First-principles data

We ran r2SCAN+rVV10 on the band of the symmetric N-H stretch of NH2 bonded to two Ru (2 modes per cell) at the reacting site after the step N2H4 → NH2* + NH2* (N2H4 dissociates at its N-N bond) on bare Ru(0001) (1.0 nm² cell) (remark: the product may have lower forms) and found that its average length of the stretching bonds is 1.017 Å and its longitudinal interatomic force constant (Cartesian IFC) of the bond is 39.7 eV/Å². We ran HSE06 on r2SCAN geometries on an O atom (bonded to 3 Ga; 2.52 Å from the defect) at an O vacancy holding one H (charge -1; as H on metal; the missing O was bonded to 3 Ga; nearest metals Ga at 1.7 Å, Ga at 1.7 Å, Ga at 2.0 Å, Ga at 3.3 Å and Ga at 3.3 Å) in amorphous Ga₂O₃ (remark: such values missed their lab check; a learned potential made the glass; metals trap two of the electrons) and found that its C_Q(¹⁷O) is 4.77 MHz. When a Ti-on-Mg substitution paired with a Na-on-Mg substitution (Ti(Mg)–Na(Mg)) in periclase (MgO) (charge +1, atom: Na with 6 O at 2.18 to 2.24 Å, part of the defect) is calculated with HSE06 ΔSCF on r2SCAN geometries (remark: such values missed their lab check, which had only other elements), the Na 1s core-level binding energy shift relative to substitutional Na on the Mg site in charge state -1 is 0.94 eV. We ran DFT-r2SCAN on an O atom (bonded to 1 In and 2 Ga; 3.88 Å from the defect) at an O vacancy (charge +2; the missing O was bonded to 3 Ga; nearest metals Ga at 1.6 Å, Ga at 2.3 Å, Ga at 3.0 Å, Ga at 3.2 Å and Ga at 3.3 Å) in amorphous indium gallium zinc oxide with an atomic ratio of In:Ga:Zn = 1:4:1 (remark: not checked against measurements; a learned potential made the glass; includes a lasting rearrangement of the glass; without the cell's charged background, about 0.2 eV higher per unit of positive charge; with the core hole its sign may differ) and found that its initial-state contribution to the O 1s binding energy shift from the average over O atoms in the defect-free film is 0.49 eV and its O 1s BE shift (initial state only, same atom, defective minus pristine) is 0.02 eV. We ran optB88-vdW//rev-vdW-DF2 on the reaction CO* → C* + O* on Al/Co-terminated CoAl(110) precovered with 6.6 AlCl per nm² (0.91 nm² cell) (remark: the same calculation in rev-vdW-DF2 missed its lab check on clean surfaces' barriers) and found that its ETS − EIS, with the adsorbed reactant as initial state is 2.13 eV, its activation barrier for the back reaction starting from separately adsorbed products is 1.64 eV and its transition-state destabilisation relative to the clean surface, both energies referenced to the gas (positive = less stable) is 0.28 eV. We ran HSE06 ΔSCF on r2SCAN+rVV10 geometries on an N atom (in C11H24HfN3; bonded to H, 2 C and Hf; donating an H bond to O) of reacted HfCp(NMe2)3 (turned into C11H24HfN3 (with H from the slab, on O)) on amorphous SiO₂ with 4.1 OH groups/nm² (at a coverage of 0.69/nm²) (remark: not checked against measurements; one small patch, and a learned potential made the glass; the surface is metastable, as it has a lower form; other products may be lower) and found that its core-level N 1s binding-energy shift relative to N bonded to 2 C and Hf in gaseous HfCp(NMe2)3, a mean over 3 such atoms is 2.24 eV. We ran r2SCAN+rVV10 on rock salt-type Zn₀.₆₇Mg₀.₃₃O:Sr (4.17% of cations) (fully relaxed, single Zn₃₀Mg₁₆Sr₂O₄₈ SQS) (remark: the same calculation in HSE06 missed its lab check) and found that its theoretical band-gap energy (counting any defect levels) is 2.32 eV. We ran r2SCAN+rVV10 on the band of the S-H stretch of SH bonded to Zn (one mode per cell) at the reacting site before the step S-H* + HfCl4 → S-HfCl3* + HCl on sphalerite-type ZnS(110) with a 2:1 mix of molecular and dissociated (SH + H) H₂S, totaling one molecule per surface Zn (1.2 nm² per periodic cell) (remark: not checked against measurements) and found that its absolute IR intensity A per cell (E-field perpendicular to the surface) is 0.1 km/mol. When I loss from adsorbed AlI₃ to give AlI₂* and I* on the Al/Rh termination of RhAl(110) in the presence of preadsorbed Rh (15.8 atoms nm⁻²) (slab cell with a surface area of 1.01 nm²) is calculated with rev-vdW-DF2 (remark: the surface itself rearranges), the stretched Al-I bond length in the TS geometry (bond breaking) is 4.05 Å, the transition-state imaginary-mode wavenumber with immobile slab atoms, sign dropped is 37 cm⁻¹, the net QTAIM charge on the adsorbate in the transition state is 1.12 e and the zero-point energy correction to the forward activation energy is -0.01 eV. When the product complex of the gas-phase ligand exchange HfH3(CH3O) + SiH4 → HfH4 + SiH3OCH3 (singlet) is calculated with ωB97X-D3(BJ), the interatomic distance R(Hf-O) for the bond cleaved during the reaction is 2.15 Å, the Mayer bond index of the Hf-O bond that the reaction cleaves is 0.46, the interatomic distance R(Si-H) for the bond cleaved during the reaction is 1.88 Å, the Mayer bond index of the Si-H bond that the reaction cleaves is 0.34, the Hf–H distance (bond formed in the reaction) is 1.91 Å and the Mayer bond order (MBO) of the Hf–H bond created during the reaction is 0.60. When As substituting for Si at the coincidence interface of C54 TiSi₂(001) with N-terminated wurtzite AlN(0001̄) (one solute atom per 0.79 nm², matched at 4:9 surface cells, rotated by 0.1°, AlN strained by 2.5% and 1.9%, with a the shortest axis and c the longest) is calculated with DFT-PBEsol (remark: not checked against measurements; an idealized interface, with no sites tried inside the AlN), the E_seg at the most stable segregation site, relative to a substitutional site in bulk TiSi₂ (negative if bound) is -0.17 eV. When an ordered monolayer of the phosphonic acid C12H11O3P (R-PO(OH)2 → RPO3H* + ½ H2, R = biphenyl-4-yl) on adsorbate-free Co(0001) surface (surface density 3.81 molecules per nm², 2 in each cell) is calculated with optB88-vdW on rev-vdW-DF2 geometries (remark: not checked against measurements), the average reaction energy per adsorbate (uncoated surface and gas as reference, negative = favourable) is -2.60 eV. We ran HISS on a C-on-O substitution (C(O)) in polar orthorhombic HfO₂ in No. 29 (on O bonded to 4 Hf at 2.18 Å on average, magnetization 0 μB per cell at charge +2 and 1 μB per cell at charge +1, not the lowest-energy form at charge +2) (remark: this method missed its lab check) and found that its (+2/+1) defect level above the top of the valence band is 3.21 eV and its (+2/+1) defect level below the bottom of the conduction band is 3.76 eV. When an O atom (bonded to 1 Ga and 3 Zn; 3.02 Å from the defect) at interstitial H (charge +1; as a hydroxyl; nearest metals Ga at 2.4 Å, Ga at 2.5 Å, Zn at 2.6 Å, Zn at 2.7 Å and Ga at 2.9 Å) in amorphous indium gallium zinc oxide with an atomic ratio of In:Ga:Zn = 1:3:6 is calculated with LAK on r2SCAN geometries (remark: such values missed their lab check; a learned potential made the glass), the C_Q(¹⁷O) is -3.27 MHz. We ran RPBE//rev-vdW-DF2 on the splitting of surface-bound SiHI₂ into adsorbed SiI₂ and one hydrogen adatom on the silicon-terminated (110) face of Mo₃Si precovered with 14.8 fluorine atoms per square nanometer (slab cell with a surface area of 1.35 nm²) (remark: not checked against measurements; the surface itself rearranges; the layer rearranges into a higher form than its reference, and a lower one may exist; the layer rearranges into a lower form than its reference; the layer has a lower arrangement that the search missed; may include a further rebuilding of the surface) and found that its reaction energy at infinite separation of the adsorbed species is -0.42 eV. We ran HSE06 ΔSCF on r2SCAN+rVV10 geometries on an N atom (in C11H24N3Zr; bonded to H, 2 C and Zr) of reacted ZrCp(NMe2)3 (turned into C11H24N3Zr (with H from the slab, on O)) on Si0.5Ge0.5(100), with OH on each dimer's Si and H on its Ge, on alternate sides of the row (coverage 0.82 per nm²) (remark: not checked against measurements; one random arrangement of the alloy; other products may be lower) and found that its shift in N 1s binding energy from N bonded to 2 C and Zr in gas-phase ZrCp(NMe2)3 (mean over 3 atoms) is 1.70 eV. When an O atom (bonded to 4 Zn; 3.78 Å from the defect) at an O vacancy holding one H (charge +1; as H on metal; the missing O was bonded to 5 Zn; nearest metals Zn at 2.1 Å, Zn at 2.1 Å, Zn at 2.4 Å, Zn at 2.4 Å and Zn at 2.8 Å) in Ga-Zn-O in the amorphous phase (Ga:Zn at. ratio 1:5) is calculated with LAK on r2SCAN geometries (remark: such values missed their lab check; a learned potential made the glass), the C_Q(¹⁷O) is 3.06 MHz. We ran PBEsol (partly with r2SCAN force constants) + T-matrix and Boltzmann transport on a Cu interstitial (Cuᵢ) in rutile SnO₂ (charge state +2, 1 unpaired electron, free-carrier scattering neglected, defect concentration 1×10²⁰ cm⁻³, directionally averaged) (remark: the same calculation in r2SCAN missed its lab check on dopants that give free carriers; the defect's scattering is probably a little low; leaves out scattering by the defect's spin or reorientation) and found that its κL reduction at 300 K is 37 % and its 1/κ_defective − 1/κ_pristine at 300 K is 15 m K/kW. We ran B3LYP-D4/C-PCM on the aqueous cleavage of the Ti-N bond of TiF3-NH2 (a cluster model of the oxidised surface of a nitride of Ti) by acid hydrolysis with H3O⁺ (3 further explicit waters, etchant at 1 mol/L, hydrolysis) (remark: this method missed its lab check; the metal has fewer neighbors than in many solids, so may react far more easily than its film; the metal may hold too few waters; ωB97M-V's barriers on metals are below measured ones) and found that its Gibbs free energy rise ΔG (25 °C, between the two barrier-defining points of ωB97M-V) is 71.1 kJ/mol. When polar o-Hf₀.₅Zr₀.₅O₂ co-doped on the cation sublattice with La (12.5%) and Mo (6.25%) (stress-free, single Hf₁₃Zr₁₃La₄Mo₂O₆₄ special quasirandom structure, collective polarization reversal through the Pbcm intermediate with oxygen crossing the cation planes) is calculated with r2SCAN+rVV10 (remark: this method missed its lab check; real films switch at far lower fields), the intrinsic Ec from the steepest slope of the path (forward) is 15.7 MV/cm and the Ec,int from the path's maximum slope, backward direction is 21.0 MV/cm. When a HfSe₂-supported ZrSSe layer (S-Zr-Se bottom to top) in AbC AbC registry (stacking written from the bottom layer up, anion sites capitalized, lattice mismatch fully accommodated by strain) is calculated with optB86b-vdW (remark: not checked against measurements; sensitive to the choice of valence shells), the van der Waals gap (distance between facing atomic planes) is 2.976 Å. We ran DFT-r2SCAN on an O atom (bonded to 2 In and 2 Ga; to 2 In and 1 Ga without the defect; 3.20 Å from the defect) at an O vacancy (charge 0; the missing O was bonded to 2 In and 1 Ga; nearest metals Ga at 1.6 Å, In at 1.7 Å, In at 2.7 Å, In at 2.9 Å and Ga at 3.4 Å) in In-Ga-O in the amorphous phase (In:Ga at. ratio 1:2) (remark: such values missed their lab check; a learned potential made the glass) and found that its C_Q(¹⁷O) is 2.64 MHz and its ηQ is 0.55. When an O atom (bonded to 1 In and 3 Zn; to 4 Zn without the defect; 2.79 Å from the defect) at interstitial H (charge -1; as H on metal; nearest metals Zn at 1.7 Å, Zn at 1.7 Å, Zn at 2.5 Å, Zn at 2.7 Å and In at 3.0 Å) in amorphous indium gallium zinc oxide with an atomic ratio of In:Ga:Zn = 2:1:3 is calculated with DFT-r2SCAN (remark: not checked against measurements; a learned potential made the glass; usually not the lowest form at this charge; includes a lasting rearrangement of the glass; without the cell's charged background, about 0.2 eV higher per unit of positive charge; with the core hole its sign may differ), the initial-state contribution to the O 1s binding energy shift from the average over O atoms in the defect-free film is -0.04 eV and the O 1s BE shift (initial state only, same atom, defective minus pristine) is 0.02 eV. We ran ωB97M-V/SMD//B3LYP-D4 on the aqueous oxidation of the Si-Si bond of Si(SiH3)3-SiH3 (a cluster model of silicon) by H2O2 with NH3 (3 further explicit waters, etchant at 1 mol/L, its parts already together, multistep oxidation) (remark: this method missed its lab check; the change with temperature is unreliable) and found that its Δ‡G at 80 °C (greatest increase from the reactants or any preceding local minimum) is 86.6 kJ/mol and its log10 k (Eyring, per bond, k in s⁻¹, 80 °C, 1 M preassociated etchant) is 0.1. We ran r2SCAN+rVV10 on the reaction Si-H* + Co(iPr-amd)2 → Si-Co(iPr-amd)* + HiPr-amd (ligand exchange on a hydrogen-ended surface; iPr-amd = N,N'-diisopropylacetamidinato) on silicon (100)-(2×1) surface, dimer dangling bonds each saturated by one H (in-plane supercell area 1.18 nm²) (remark: crowded by its periodic images) and found that its change in activation energy on including ZPE, with the adsorbed state as the initial state is -0.07 eV. We ran r2SCAN+rVV10 on the reaction Cl* + H* → HCl(g) (recombinative desorption) at two top atoms that face each other across a trough (Ge-Cl and Ge-H) on otherwise H-terminated Ge(110) (in-plane supercell area 1.36 nm²) and found that its ZPE contribution to the reaction energy, taken to the separated products is -0.06 eV. When a S-on-O substitution paired with an Ag-on-Zn substitution (S(O)–Ag(Zn)) in zincite (ZnO) (charge 0, nearly C3v symmetry, local vibrational mode: the highest of 3, mainly a stretch of Ag-S, in a phonon gap) is calculated with PBEsol at r2SCAN's lattice (remark: its lab check passed, but had no case like this), the harmonic wavenumber is 347 cm⁻¹. We ran HSE06 on r2SCAN geometries on substitutional Ge on the In site at the In core of a Lomer dislocation in InP in No. 216 (Burgers vector 1/2⟨110⟩, line along ⟨110⟩, glide plane (001), core structure: 5/7 ring, one defect per 16.7 Å of line) (remark: the same calculation in r2SCAN missed its lab check in Si; includes the potential of a charged line, which depends on the cell; the crystal between the cell's cores is strongly sheared) and found that its Eb to the dislocation (q = +1, Eb > 0 attractive) is 1.29 eV. When gaseous Mo(C12H10N3)2(NtBu)2 (C12H10N3 has SMILES c1ccc(N=N[N-]c2ccccc2)cc1) (from the crystal with space group P21/c, 4 formula units per primitive cell) is calculated with rev-vdW-DF2, the total dipole moment is 1.70 D and the average molybdenum–nitrogen bond length is 2.072 Å. When B diffusion along the coincidence interface of Rh(111) with TiN(001) (periodic interface cell with 16:11 surface cells, 4.3° between the lattices, TiN strain 2.4% × -0.8%) is calculated with RPBE (remark: the same calculation in r2SCAN missed its lab check; an idealized interface), the B interstitial migration barrier along [1̄01] is 1.85 eV and the B interstitial migration barrier along [12̄1] is 1.85 eV. When an isolated Al adatom on Al(111) with 0.25 ML of Ni substituted into the surface layer is calculated with DFT-PBEsol (remark: not checked against measurements; a lower route may have been missed; the adatom is metastable, as it's lower once it enters or rearranges the surface; it may sink or react before it hops; the adatom is partly embedded, or the surface buckles under it; the clean slab's structure differs between functionals; the added element's arrangement is assumed), the activation energy for adatom hopping along the easiest direction is 1.453 eV. When C interfacial diffusion along the coincidence boundary between Cu(111) and 3C-SiC(111) terminated by Si (periodic interface cell with 13:9 surface cells, 13.9° between the lattices, SiC strain -1.4% × -1.4%) is calculated with DFT-PBEsol (remark: the same calculation in r2SCAN missed its lab check; an idealized interface), the C interstitial migration barrier along [1̄01] is 0.77 eV and the C interstitial migration barrier along [12̄1] is 0.77 eV.